HSE06 gives intermetallic MgYScAl (space group F-43m, no. 216) an enthalpy of formation of -0.33 eV atom⁻¹.